DFT results

| Compound | Case | Method | Remark | Result |
|---|---|---|---|---|
| second transition state in the aqueous cleavage of the Zn-O bond of Zn(OH)(H2O)2-OSn(OH)3 (a cluster model of an oxide of In, Ga, Zn or Sn, such as IGZO or ITO) by HF with H3O⁺ | 3 further explicit waters, etchant at 1 mol/L, its parts already together, a path on which the metal first binds the new group; at this point: H transfer | B3LYP-D4/C-PCM | - | imaginary-mode frequency νi (magnitude) 494 cm⁻¹ |
| transition state of the gas-phase protolysis Nb(N(CH3)2)5 + CH3OH → Nb(N(CH3)2)4(CH3O) + HN(CH3)2 | S = 0 pathway | ωB97X-D3(BJ) | - | absolute frequency of the imaginary mode 653 cm⁻¹; net Hirshfeld charge on the first reactant moiety 0.03 e |
| transition state of the gas-phase ligand exchange CoCp2 + Al(CH3)3 → Co(CH3)Cp + Al(CH3)2Cp | multiplicity 2, step 1 of 2 | ωB97X-D3(BJ) | spin-contaminated | absolute frequency of the imaginary mode 153 cm⁻¹; net Hirshfeld charge on the first reactant moiety 0.23 e; summed atomic spin populations Σρ_spin of the reactant 1 fragment 0.98 |
| the transition state in the aqueous cleavage of the Sn-O bond of Sn(OH)3-OIn(OH)2(H2O) (a cluster model of an oxide of In, Ga, Zn or Sn, such as IGZO or ITO) by water | 3 further explicit waters, in pure water, hydrolysis; at this point: Sn-O breaks | B3LYP-D4/C-PCM | - | imaginary-mode frequency νi (magnitude) 72 cm⁻¹ |
| the transition state of the gas-phase addition W((CH3)3CN)2(N(CH3)2)2 + NH3 → W((CH3)3CNH)((CH3)3CN)(N(CH3)2)2(NH2) | singlet path | ωB97X-D3(BJ) | - | absolute frequency of the imaginary mode 1515 cm⁻¹; net Hirshfeld charge on the first reactant moiety 0.07 e |
| gas-phase protonolysis TS for TaBr5 + CH3SH → Ta(CH3S)Br4 + HBr | S = 0 pathway | ωB97X-D3(BJ) | - | absolute frequency of the imaginary mode 249 cm⁻¹; net Hirshfeld charge on the first reactant moiety -0.01 e |
| gas-phase protonolysis TS for WO(NH2)2Cl2 + NH3 → WO(NH2)3Cl + HCl | S = 0 pathway | ωB97X-D3(BJ) | - | absolute frequency of the imaginary mode 314 cm⁻¹; net Hirshfeld charge on the first reactant moiety -0.07 e |
| the transition state of the gas-phase ligand exchange MoBr4 + Al(CH3)3 → Mo(CH3)Br3 + Al(CH3)2Br | triplet path, step 2 of 2 | ωB97X-V | - | absolute frequency of the imaginary mode 58 cm⁻¹; length of the additional Mo-Al bond between the two reactants 2.92 Å; MBO of the extra Mo–Al bond between the two reactants 0.14; net Hirshfeld charge on the first reactant moiety -0.09 e; summed atomic spin populations Σρ_spin of the reactant 1 fragment 1.96 |
| the transition state of the gas-phase protolysis Mo((CH3)3CN)2Cl2 + HCOOH → Mo((CH3)3CN)2(HCOO)Cl + HCl | singlet path | ωB97X-D3(BJ) | - | absolute frequency of the imaginary mode 103 cm⁻¹; net Hirshfeld charge on the first reactant moiety 0.11 e |
| transition state (TS) of the gas-phase silylation Mo(N(CH3)2)4 + SiH2Cl2 → Mo(N(CH3)2)3(SiHCl2) + HN(CH3)2 | step 1 of 2 on the singlet surface | ωB97X-D3(BJ) | - | absolute frequency of the imaginary mode 691 cm⁻¹; net Hirshfeld charge on the first reactant moiety 0.39 e |
| transition state for the gas-phase ligand-exchange reaction BBr3 + Al(CH3)2Cl → BBr2Cl + Al(CH3)2Br | step 2 of 2 on the singlet surface | ωB97X-D3(BJ) | - | absolute frequency of the imaginary mode 108 cm⁻¹; net Hirshfeld charge on the first reactant moiety -0.11 e |
| activated complex through which PH3 oxidatively adds to RhCl3 in the gas phase to yield RhH(PH2)Cl3 | S = 0 pathway | ωB97X-D3(BJ) | spin-contaminated | absolute frequency of the imaginary mode 270 cm⁻¹; net Hirshfeld charge on the first reactant moiety -0.23 e; first-reactant net spin population, absolute value 0.08 |
| first-order saddle point for AlH(CH3)2 + (CH3)2NNH2 -> AlH(CH3N(CH3)NH)(CH3) + CH4 in the gas phase (protolysis step) | S = 0 pathway | ωB97X-D3(BJ) | - | absolute frequency of the imaginary mode 1498 cm⁻¹; length of the additional Al-H bond between the two reactants 1.79 Å; MBO of the extra Al–H bond between the two reactants 0.18; net Hirshfeld charge on the first reactant moiety -0.04 e |
| first transition state in the aqueous cleavage of the In-O bond of In(OH)2(H2O)-OZn(OH)(H2O)2 (a cluster model of an oxide of In, Ga, Zn or Sn, such as IGZO or ITO) by H2O2 (keeping its O-O bond) | 3 further explicit waters, etchant at 1 mol/L, a path on which the metal first binds the new group; at this point: In-O forms | B3LYP-D4/C-PCM | - | imaginary-mode frequency νi (magnitude) 76 cm⁻¹; angle θ between the incipient bond and the bond to the leaving group (LG) 80 degrees |
| the transition state of the gas-phase ligand exchange Pt(CH2CHCH2)2 + SiCl(CH3)3 → Pt(CH2CHCH2)Cl + Si(CH2CHCH2)(CH3)3 | singlet path, step 2 of 2 | ωB97X-D3(BJ) | - | absolute frequency of the imaginary mode 138 cm⁻¹; length of the additional Pt-Si bond between the two reactants 2.69 Å; MBO of the extra Pt–Si bond between the two reactants 0.24; net Hirshfeld charge on the first reactant moiety 0.33 e |
| the transition state of the gas-phase protolysis TiI4 + CH3CH2OH → Ti(CH3CH2O)I3 + HI | singlet path | ωB97X-D3(BJ) | - | absolute frequency of the imaginary mode 943 cm⁻¹; net Hirshfeld charge on the first reactant moiety -0.08 e |
| transition state of the gas-phase oxidative addition Cu(acac) + H2O → CuH(acac)(OH) | singlet path; acac: acetylacetonate | ωB97X-D3(BJ) | - | absolute frequency of the imaginary mode 542 cm⁻¹; net Hirshfeld charge on the first reactant moiety 0.22 e |
| the transition state of the gas-phase oxidative addition Rh(hfac)(CO) + H2O → RhH(hfac)(OH)(CO) | singlet path; hfac: hexafluoroacetylacetonate | ωB97X-D3(BJ) | - | absolute frequency of the imaginary mode 1018 cm⁻¹; net Hirshfeld charge on the first reactant moiety 0.14 e |
| transition state of the gas-phase ligand exchange AlH(CH3)2 + Si(CH3)3(N(CH3)2) → Al(N(CH3)2)(CH3)2 + SiH(CH3)3 | S = 0 pathway | ωB97X-D3(BJ) | - | absolute frequency of the imaginary mode 117 cm⁻¹; length of the additional Al-Si bond between the two reactants 2.77 Å; MBO of the extra Al–Si bond between the two reactants 0.19; net Hirshfeld charge on the first reactant moiety -0.02 e |
| the transition state of the gas-phase protolysis WBr2F3 + HF → WBrF4 + HBr | doublet path | ωB97X-D3(BJ) | - | absolute frequency of the imaginary mode 672 cm⁻¹; net Hirshfeld charge on the first reactant moiety 0.05 e; summed atomic spin populations Σρ_spin of the reactant 1 fragment 0.96 |
| gas-phase protonolysis TS for SiH(CH3)2(OCH3) + CH3OH → SiH(CH3)(OCH3)2 + CH4 | S = 0 pathway | ωB97X-D3(BJ) | - | absolute frequency of the imaginary mode 1023 cm⁻¹; net Hirshfeld charge on the first reactant moiety -0.15 e |
| transition structure for forming SiHI2 and CHF3 from SiH2I2 and CF3 by gas-phase abstraction | on the doublet potential energy surface | ωB97X-D3(BJ) | - | absolute frequency of the imaginary mode 839 cm⁻¹; net Hirshfeld charge on the first reactant moiety 0.01 e; summed atomic spin populations Σρ_spin of the reactant 1 fragment 0.33 |
| gas-phase protonolysis TS for SiF4 + HBr → SiBrF3 + HF | S = 0 pathway | ωB97X-D3(BJ) | - | absolute frequency of the imaginary mode 577 cm⁻¹; net Hirshfeld charge on the first reactant moiety -0.08 e |
| transition state for the gas-phase ligand-exchange reaction NbH2Cl3 + SiH4 → NbH3Cl2 + SiH3Cl | S = 0 pathway | ωB97X-D3(BJ) | - | absolute frequency of the imaginary mode 247 cm⁻¹; length of the additional Nb-Si bond between the two reactants 3.15 Å; MBO of the extra Nb–Si bond between the two reactants 0.27; net Hirshfeld charge on the first reactant moiety 0.02 e |
| transition state of the gas-phase ligand exchange RhCl3 + Si(CH3)3(N(CH3)2) → Rh(N(CH3)2)Cl2 + SiCl(CH3)3 | S = 0 pathway | ωB97X-D3(BJ) | - | absolute frequency of the imaginary mode 74 cm⁻¹; length of the additional Rh-C bond between the two reactants 2.33 Å; MBO of the extra Rh–C bond between the two reactants 0.19; length of the additional Rh-H bond between the two reactants 1.91 Å; MBO of the extra Rh–H bond between the two reactants 0.22; net Hirshfeld charge on the first reactant moiety -0.27 e |
| transition state of the gas-phase protolysis ScCp2Cl + CH3OH → Sc(CH3O)CpCl + CpH | S = 0 pathway | ωB97X-D3(BJ) | - | absolute frequency of the imaginary mode 1184 cm⁻¹; net Hirshfeld charge on the first reactant moiety 0.08 e |
| the transition state of the gas-phase protolysis Ga(CH3O)2(CH3) + CH3OH → Ga(CH3O)3 + CH4 | singlet path | ωB97X-D3(BJ) | - | absolute frequency of the imaginary mode 1428 cm⁻¹; length of the additional Ga-H bond between the two reactants 1.85 Å; MBO of the extra Ga–H bond between the two reactants 0.14; net Hirshfeld charge on the first reactant moiety 0.01 e |
| gas-phase protonolysis TS for Ta(CH3)3Cl2 + N2H4 → Ta(NH2NH)(CH3)3Cl + HCl | step 2 of 2 on the singlet surface | ωB97X-D3(BJ) | - | absolute frequency of the imaginary mode 422 cm⁻¹; net Hirshfeld charge on the first reactant moiety -0.27 e |
| first transition state in the aqueous cleavage of the Zn-O bond of Zn(OH)(H2O)2-OSn(OH)3 (a cluster model of an oxide of In, Ga, Zn or Sn, such as IGZO or ITO) by HF | 3 further explicit waters, etchant at 1 mol/L, a path on which the metal first binds the new group; at this point: Zn-F forms | B3LYP-D4/C-PCM | - | imaginary-mode frequency νi (magnitude) 108 cm⁻¹ |
| the transition state of the gas-phase reaction MoCp2 + cyclo[NHSiH2NHSiH2] → MoH(cyclo[NSiH2NHSiH2])Cp2 | singlet path; second reactant: a molecular model of a silazane ring of two Si; surface modeled: silicon nitride | ωB97X-D3(BJ) | - | absolute frequency of the imaginary mode 1189 cm⁻¹; length of the additional Mo-Si bond between the two reactants 3.10 Å; MBO of the extra Mo–Si bond between the two reactants 0.15; net Hirshfeld charge on the first reactant moiety 0.24 e |